Formula	Symmetry	Method	Remark	Result
Cs2RbTl3I6	C2/m	DD-r2SCANH	-	computed smallest direct gap 4.863 eV
Ta5Au7	C2/m, no. 12	TM	-	density of states within about 0.4 eV of the Fermi level 0.705 states/eV per atom
MoCo	R-3m, no. 166	PBEsol	not the ground state	net moment 0.1 μB/atom
MgGeO2	Cm, no. 8	rev-vdW-DF2	doubtful: it relaxed to a cell whose proportions differ from the given one's by over 8%	hole mass (harmonic mean over directions) 1.779 m_e